rocksalt barium monoxide in Fm-3m by diffusion Monte Carlo on cohesion (with LDA's fixed nodes, against r2SCAN) -> cohesive energy correction ΔE_coh from diffusion quantum Monte Carlo -0.17 eV/atom
Cs3PSe4 in Pnma by diffusion Monte Carlo on cohesion (with LDA's fixed nodes, against r2SCAN) -> cohesive energy correction ΔE_coh from diffusion quantum Monte Carlo 0.04 eV/atom
LiK2BO3 in C2 by diffusion Monte Carlo on cohesion (with LDA's fixed nodes, against r2SCAN) -> cohesive energy correction ΔE_coh from diffusion quantum Monte Carlo 0.01 eV/atom
scandium(III) selenide in Fddd by diffusion Monte Carlo on cohesion (with LDA's fixed nodes, against r2SCAN+rVV10) -> cohesive energy correction ΔE_coh from diffusion quantum Monte Carlo -0.29 eV/atom
Al2BaTe4 in P4/nbm by diffusion Monte Carlo on cohesion (with LDA's fixed nodes, against r2SCAN+rVV10) -> cohesive energy correction ΔE_coh from diffusion quantum Monte Carlo -0.05 eV/atom
MgAs2 in Pna21 by diffusion Monte Carlo on cohesion (with LDA's fixed nodes, against r2SCAN) -> cohesive energy correction ΔE_coh from diffusion quantum Monte Carlo -0.03 eV/atom
matlockite-type BaClF in P4/nmm by diffusion Monte Carlo on cohesion (with LDA's fixed nodes, against r2SCAN) -> cohesive energy correction ΔE_coh from diffusion quantum Monte Carlo -0.03 eV/atom
Ca3SbN in Pm-3m by diffusion Monte Carlo on cohesion (with LDA's fixed nodes, against r2SCAN+rVV10) -> cohesive energy correction ΔE_coh from diffusion quantum Monte Carlo -0.39 eV/atom
K4SrC3N6 in Im-3m by diffusion Monte Carlo on cohesion (with LDA's fixed nodes, against r2SCAN+rVV10) -> cohesive energy correction ΔE_coh from diffusion quantum Monte Carlo -0.09 eV/atom
Sc2CdO4 in Fd-3m by diffusion Monte Carlo on cohesion (with LDA's fixed nodes, against r2SCAN) -> cohesive energy correction ΔE_coh from diffusion quantum Monte Carlo -0.09 eV/atom
Mg2CaAs2 in P-3m1 by diffusion Monte Carlo on cohesion (with LDA's fixed nodes, against r2SCAN) -> cohesive energy correction ΔE_coh from diffusion quantum Monte Carlo -0.10 eV/atom
Ba2SeO5 in Pnma by diffusion Monte Carlo on cohesion (with LDA's fixed nodes, against r2SCAN) -> cohesive energy correction ΔE_coh from diffusion quantum Monte Carlo -0.11 eV/atom
rocksalt calcium sulphide in Fm-3m by diffusion Monte Carlo on cohesion (with LDA's fixed nodes, against r2SCAN+rVV10) -> cohesive energy correction ΔE_coh from diffusion quantum Monte Carlo -0.29 eV/atom
lithium barium phosphate in P63 by diffusion Monte Carlo on cohesion (with LDA's fixed nodes, against r2SCAN) -> cohesive energy correction ΔE_coh from diffusion quantum Monte Carlo 0.00 eV/atom
SrNaAsO4 in P61 by diffusion Monte Carlo on cohesion (with LDA's fixed nodes, against r2SCAN) -> cohesive energy correction ΔE_coh from diffusion quantum Monte Carlo -0.02 eV/atom
Ca5Se4S in Immm by diffusion Monte Carlo on cohesion (with LDA's fixed nodes, against r2SCAN) -> cohesive energy correction ΔE_coh from diffusion quantum Monte Carlo -0.14 eV/atom
Sr4BaO5 in R-3m by diffusion Monte Carlo on cohesion (with LDA's fixed nodes, against r2SCAN+rVV10) -> cohesive energy correction ΔE_coh from diffusion quantum Monte Carlo -0.29 eV/atom
zincblende aluminum arsenide by diffusion Monte Carlo on cohesion (with LDA's fixed nodes, against r2SCAN) -> cohesive energy correction ΔE_coh from diffusion quantum Monte Carlo -0.01 eV/atom
pyrite-type MgSe2 in Pa-3 by diffusion Monte Carlo on cohesion (with LDA's fixed nodes, against r2SCAN+rVV10) -> cohesive energy correction ΔE_coh from diffusion quantum Monte Carlo -0.15 eV/atom
MgKBr3 in Pnma by diffusion Monte Carlo on cohesion (with LDA's fixed nodes, against r2SCAN) -> cohesive energy correction ΔE_coh from diffusion quantum Monte Carlo 0.08 eV/atom
Ba3BO3P in P63/mmc by diffusion Monte Carlo on cohesion (with LDA's fixed nodes, against r2SCAN) -> cohesive energy correction ΔE_coh from diffusion quantum Monte Carlo -0.13 eV/atom
brownmillerite-type dicalcium aluminate by diffusion Monte Carlo on cohesion (with LDA's fixed nodes, against r2SCAN) -> cohesive energy correction ΔE_coh from diffusion quantum Monte Carlo -0.09 eV/atom
BaLi2Te2 in P-3m1 by diffusion Monte Carlo on cohesion (with LDA's fixed nodes, against r2SCAN) -> cohesive energy correction ΔE_coh from diffusion quantum Monte Carlo 0.09 eV/atom
chalcopyrite BeSiAs2 by diffusion Monte Carlo on cohesion (with LDA's fixed nodes, against r2SCAN) -> cohesive energy correction ΔE_coh from diffusion quantum Monte Carlo -0.08 eV/atom
Cs3HSe2O8 phase III by diffusion Monte Carlo on cohesion (with LDA's fixed nodes, against r2SCAN) -> cohesive energy correction ΔE_coh from diffusion quantum Monte Carlo -0.02 eV/atom
SrAlSi5O2N7 in P1 by diffusion Monte Carlo on cohesion (with LDA's fixed nodes, against r2SCAN+rVV10) -> cohesive energy correction ΔE_coh from diffusion quantum Monte Carlo -0.08 eV/atom
AlSiTe3 in P-31m by diffusion Monte Carlo on cohesion (with LDA's fixed nodes, against r2SCAN+rVV10) -> cohesive energy correction ΔE_coh from diffusion quantum Monte Carlo -0.09 eV/atom
orthorhombic arsenic(V) oxide by diffusion Monte Carlo on cohesion (with LDA's fixed nodes, against r2SCAN) -> cohesive energy correction ΔE_coh from diffusion quantum Monte Carlo 0.05 eV/atom
hexagonal magnesium boron nitride by diffusion Monte Carlo on cohesion (with LDA's fixed nodes, against r2SCAN) -> cohesive energy correction ΔE_coh from diffusion quantum Monte Carlo -0.06 eV/atom
Zr2ON2 in C2/m by diffusion Monte Carlo on cohesion (with LDA's fixed nodes, against r2SCAN) -> cohesive energy correction ΔE_coh from diffusion quantum Monte Carlo 0.16 eV/atom
LiMgSbO4 in P4122 by diffusion Monte Carlo on cohesion (with LDA's fixed nodes, against r2SCAN+rVV10) -> cohesive energy correction ΔE_coh from diffusion quantum Monte Carlo -0.14 eV/atom
SbHPOCl3F6 in Pnma by diffusion Monte Carlo on cohesion (with LDA's fixed nodes, against r2SCAN+rVV10) -> cohesive energy correction ΔE_coh from diffusion quantum Monte Carlo -0.13 eV/atom